DFT results

Crystal; Space group; Case; Theory; Remark; Result
polar Pca2₁ Hf0.5Zr0.5O2 containing Eu on 6.25% of cation sites together with compensating O-site vacancies on 1.56% of O sites; -; 0 GPa, Hf15Zr15Eu2O63 quasirandom supercell, single configuration, single domain, 1-axis on the long axis, 3-axis on the polarization vector as defined from cubic fluorite; HSE06 hybrid DFT; not checked against measurements; "elastic tensor component C44 88 GPa; elastic tensor component C55 74 GPa; elastic tensor component C66 112 GPa"
alpha-cristobalite SiO2 (101) surface carrying 4.9 × 10¹⁴ single silanols/cm²; -; band of the O-H stretch of hydrogen-bonded OH bonded to Mo (one mode per cell) at the reacting site after the step O-MoCl4* + H2O → O-MoCl3(OH)* + HCl (earlier: MoCl5 binds at O-H and loses Cl as HCl), simulation cell of 1.6 nm²; rev-vdW-DF2; "not checked against measurements; the product may have lower forms"; surface-normal component of the infrared intensity per cell 130 km/mol
single N-for-O substitution in an amorphous oxide with cation composition In:Ga:Zn = 4:2:3; -; O site, original bond lengths Ga–O 1.88 Å, Zn–O 2.05 and 2.06 Å, In–O 2.41 Å; HSE06 hybrid DFT; "a learned potential made the glass; not checked against measurements, and a related check on crystals missed; a single hole may be bound too weakly; one site in one model"; effective correlation energy U_eff -0.64 eV
elementary step CH3C(N)NC(CH2)O* + O* → CH3C(N)NC(CH)O* + OH* on Cu(111); -; -; rev-vdW-DF2; this method missed its lab check; activation barrier with respect to the separately adsorbed reactants 1.16 eV
elementary step CH2CHC(O)CHCHCHC* + O* → CH2CHC(O)CHCCHC* + OH* on Rh(111); -; -; RPBE//rev-vdW-DF2; not checked against measurements; reaction energy with each species adsorbed separately 0.42 eV
gaseous ScCl3(OMe2)⁺; -; doublet, cation of: trichloro(dimethyl ether)scandium; ωB97X-D3(BJ); -; "maximum Hirshfeld spin population on a single Cl atom 0.50; Hirshfeld spin population on the dimethyl ether ligand 0.00"
the reaction Ti(NH)Br3* → TiNBr3* + H* on N/Ti-terminated TiN(100); -; -; rev-vdW-DF2; -; "N–H distance in the transition state, breaking bond 1.39 angstrom; imaginary frequency of the transition state (magnitude, rigid slab) 1465 cm⁻¹; net QTAIM charge on the adsorbate in the transition state -0.93 e; ZPE difference between transition state and initial state -0.11 eV"
a-InGaZnO4 (cooling rate 270 K/ps); -; O atom (bonded to 1 In and 2 Zn at 1.89 to 2.08 Å), quenched structure 6, no defects; HSE06 on r2SCAN geometries; "such values missed their lab check; a learned potential made the glass"; ¹⁷O QCC (C_Q) 4.69 MHz
clean Ge(001)-2×1, with its top layer of Si; -; reaction PH3(g) → PH2* + H* (dissociative adsorption) at the two atoms of one dimer (bare Si and bare Si), 2.56 nm² cell; transition-state theory on HSE06-D3(BJ)//r2SCAN+rVV10; r2SCAN+rVV10 missed its lab check on barriers; "log10 of the rate constant in s⁻¹ from the adsorbed state at 300 °C 6.8; log10 of the rate constant in s⁻¹ from the adsorbed state at 400 °C 7.7; log10 of the rate constant in s⁻¹ from the adsorbed state at 500 °C 8.3"
isolated neutral Mn–Cu atom pair; -; lowest electronic state found, head-on collision, vs. center-of-mass energy; scalar-relativistic PBE0; not checked against measurements; "distance of closest approach at 1 eV 1.804 angstrom; distance of closest approach at 3 eV 1.667 angstrom; distance of closest approach at 10 eV 1.446 angstrom; distance of closest approach at 30 eV 1.206 angstrom; distance of closest approach at 100 eV 0.944 angstrom; distance of closest approach at 300 eV 0.723 angstrom"
β-silicon nitride; P63/m; silicon vacancy (V_Si), spin state with total moment 0 μB for defect charge -2 and 1 μB for defect charge -3; r2SCAN meta-GGA; "a lower electronic state was found; such energies were too low in their lab check"; "E_opt (vertical), electron photoionization to the conduction band from charge -3 4.35 eV; vertical photoluminescence energy for hole capture at charge -3 0.64 eV"
near-interface N dangling bond with mixed back bonds (two Ga, one Al) for Si3N4 on polar-oriented Al0.25Ga0.75N; -; 1.0 Å into the Al0.25Ga0.75N from interface 2, the N face, (000-1), of Al0.25Ga0.75N against Si3N4, total charge 0, reaction: N-H + H′2 → N-H′ + HH′; r2SCAN+rVV10; "one path at one site in one model; an end point may not be fully relaxed; more than one step, with one saddle converged; not checked against measurements"; Ea,fwd 1.57 eV
amorphous Ga-Zn oxide (Ga:Zn = 5:1); -; O atom (bonded to 2 Ga and 1 Zn at 1.77 to 1.88 Å), defect-free, quenched sample 2; r2SCAN meta-GGA; "such values missed their lab check; a learned potential made the glass"; "¹⁷O QCC (C_Q) 5.12 MHz; asymmetry parameter of the nuclear quadrupole interaction 0.55"
the reaction SiBr(CH3)3* → SiBr(CH3)2* + CH3* on Mo(110); -; -; harmonic transition-state theory on optB88-vdW//rev-vdW-DF2; "the same calculation in rev-vdW-DF2 missed its lab check on barriers; the path may rise further; only an estimate, as no saddle converged; further bonds break past the saddle"; "log10 of the forward rate coefficient in s⁻¹ at 200 °C 5.3; log10 of the forward rate coefficient in s⁻¹ at 300 °C 6.6; log10 of the forward rate coefficient in s⁻¹ at 400 °C 7.6; log10 of the reactive sticking coefficient at 300 °C -2.1"
the aqueous conversion of [PbCl(OH)(H2O)2] (seesaw, singlet) to [PbCl(OH)(H2O)] (trigonal pyramidal, singlet); -; balanced by liquid water; ωB97M-V/SMD//B3LYP-D4 with no outer waters; not checked against measurements; change in standard Gibbs free energy at 25 °C -6.4 kJ/mol
HZO; Pc; copper on the hafnium site (Cu_Hf), total magnetic moment 3 μB for q = +2 and 4 μB for q = +1, metastable configuration at q = +2; HISS; "the same atoms are lower as another defect; may be a broken-symmetry spin state; one charge is never the lowest (negative U); the spin is unsure; the carrier changes its orbital on the way; the host also self-traps holes; from an extrapolated curve; such barriers missed their lab check, and real ones can be far lower"; classical hole-capture energy barrier from the crossing of the configuration-coordinate curves, initial charge +1 0.04 eV
isolated system of two neutral neon atoms; -; lowest state found, referenced to the free atoms; scalar-relativistic PBE0; the same calculation in r2SCAN missed its lab check on noble gases' repulsion below 80 eV; "interatomic potential at 0.1 Å 7646.4 eV; interatomic potential at 0.125 Å 5365.0 eV; interatomic potential at 0.15 Å 3959.3 eV; interatomic potential at 0.2 Å 2394.9 eV; interatomic potential at 0.25 Å 1568.9 eV; interatomic potential at 0.3 Å 1060.3 eV"
pristine Ru(0001); -; ordered monolayer of the thiol C4H10S (R-SH → RS* + ½ H2, R = butyl), areal density 4.54 nm⁻², 2-molecule supercell; rev-vdW-DF2; "this kind of calculation missed its lab check; such tilts were far too large"; average tilt of the tails away from the perpendicular to the surface 50.5 degrees
an isolated pair of neutral Rh and Lu atoms; -; lowest electronic state found, relative to the separate atoms; scalar-relativistic r2SCAN; not checked against measurements; "interatomic potential at 1.4 Å 23.81 eV; interatomic potential at 1.5 Å 11.91 eV; interatomic potential at 1.6 Å 4.572 eV; interatomic potential at 1.8 Å -2.463 eV; interatomic potential at 2 Å -4.597 eV"
bare W(110) surface; -; "reaction HfCpCl3 → Hf(C5H5)Cl2* + Cl* (HfCpCl3 = trichloro(cyclopentadienyl)hafnium) at a full inhibitor layer of acetic acid (bound by AcOH → C2H3O2* + ½ H2; 7.4 per nm²), 1.48 nm² periodic slab, gas held at 10 Pa"; transition-state theory on rev-vdW-DF2//r2SCAN+rVV10; "not checked against measurements; the inhibitors move aside, over an unknown barrier; the product can fall back, so it assumes a further step that takes 1 s; with estimated vibrations"; "log10 of the site-normalised net rate (s⁻¹) at 150 °C, parallel reactions not considered -31.0; log10 of the site-normalised net rate (s⁻¹) at 250 °C, parallel reactions not considered -28.0; log10 of the site-normalised net rate (s⁻¹) at 350 °C, parallel reactions not considered -25.8"
the gas-phase dissociative electron attachment e⁻ + ICl3 → ICl2 + Cl⁻; -; -; r2SCAN-D4//ωB97X-D3(BJ); not checked against measurements; thermochemical onset at 0 K -1.97 eV
non-defect Hf-O bond near the interface of a-InGa3Zn2O8 covered by a-HfO2; -; 3.0 Å into the amorphous HfO2 from interface 1, total charge 0, reaction: Hf-O + H2O → Hf-OH + H-O; HSE06 hybrid DFT; "one path at one site in one model; an end point may not be fully relaxed; may include a change elsewhere in the stack; the path dips below its start; the reactants have a lower arrangement; not checked against measurements"; EIS relative to neutral site + H2O(g) 0.32 eV
Zn-doped, O-deficient tetragonal Hf0.5Zr0.5O2 (P42/nmc) with Zn on 6.25% of cation sites and compensating vacancies on 3.12% of O sites; -; relaxed lattice parameters and positions (zero stress), one Hf15Zr15Zn2O62 SQS, no configurational averaging; HSE06 on r2SCAN+rVV10 geometries; not checked against measurements; "highest occupied state relative to that of the ferroelectric Pca2_1 phase (anion alignment) -0.09 eV; CBM relative to the polar Pca21 phase's CBM, anion-aligned 0.35 eV"
gas-phase ion-pair formation e⁻ + SnH3(vinyl) → SnH2(vinyl)⁺ + H⁻ + e⁻; -; -; r2SCAN-D4//ωB97X-D3(BJ); not checked against measurements; thermochemical onset at 0 K 9.48 eV
Al2O3/Al0.25Ga0.75N(0001) interface; -; "O atom (bonded to 3 Al at 1.75 to 1.89 Å; 5.3 Å from the defect's centre; 3.4 Å into the amorphous Al2O3 from the interface at the Ga face (0001) of Al0.25Ga0.75N) at an O vacancy (charge +1; spin moment 1 μB; 4.8 Å into the amorphous Al2O3 from the interface at the Ga face (0001) of Al0.25Ga0.75N) in a stack"; PBEsol ΔSCF on HSE06 geometries; "atoms' shifts narrowly missed their lab check; one small model of the interface; the glass has partly ordered; the mean of any spin-split line; atoms move off their sites"; ΔEB(O 1s) relative to the same atom in the defect-free system 0.55 eV
Si-terminated NbSi2(10-12) with subsurface interstitial C; -; 1.0 C atoms/nm², lowest-energy site 2.15–4.3 Å below the surface; r2SCAN+rVV10 on rescaled rev-vdW-DF2 geometries; the same calculation in rev-vdW-DF2 missed its lab check on pure metals; "carbon absorption energy from CH4 gas with release of 2 H2 to the gas phase (positive = endothermic) 3.63 eV; E_rel with respect to C_ads 1.66 eV"
otherwise bare GaN(11-20); -; reaction CH3* + H* → CH4(g) (recombinative desorption) at two bonded surface atoms (Ga-CH3 and N-H), surface supercell of 1.14 nm²; rev-vdW-DF2//r2SCAN+rVV10; not checked against measurements; "reaction energy including product desorption 0.79 eV; energy change of reaction up to the adsorbed products 0.62 eV; energy needed to release the adsorbed product into the gas phase 0.17 eV"
polar Pca2₁ Hf0.5Zr0.5O2 containing Sc on 6.25% of cation sites together with compensating O-site vacancies on 1.56% of O sites; -; Hf15Zr15Sc2O63 SQS (one configuration), (111) film, in-plane strain -1% biaxial, single domain, long axis labelled 1, polarization axis labelled 3 with its sense taken from the fluorite parent; DFT-LDA; not checked against measurements; "elastic tensor component C44 86 GPa; elastic tensor component C55 94 GPa; elastic tensor component C66 129 GPa"
Sn (single atom) / free-standing pristine 1L 1T-HfSe2; -; -; RPBE on r2SCAN+rVV10 geometries; "the same calculation in r2SCAN+rVV10 missed its lab check; may not be converged"; "E_ads at the most favorable site, referenced to the isolated atom, positive for binding 1.62 eV; energy at the penetration transition state, referenced to the free atom 1.55 eV"
rutile stannic oxide; P42/mnm; aluminum–vacancy defect pair (Al_Sn–V_O), lowest-energy configuration for each charge state; r2SCAN meta-GGA; not checked against measurements; "ΔV_rel (q = +1, EF = EV) -6.7 Å^3; trace of the relaxation volume tensor for q = +1, EF at the CBM 1.9 Å^3; formation energy shift per percent of tensile biaxial (001) strain, q = +1, at EF = EV 106 meV/%; formation energy strain slope, uniaxial tension ∥ [100], q = +1, EF − E_VBM = 0 21 meV/%"
Ga_S defect in a free-standing 2H-MoS2 monolayer; -; -; rev-vdW-DF2; not checked against measurements; q = 0 formation energy w.r.t. solid Ga and α-S 3.06 eV
gas-phase dissociation SnCl(NMe2)2⁻ → SnCl(NMe2) + NMe2⁻; -; -; ωB97M-V//ωB97X-D3(BJ); not checked against measurements; energy of dissociation at 0 K 2.95 eV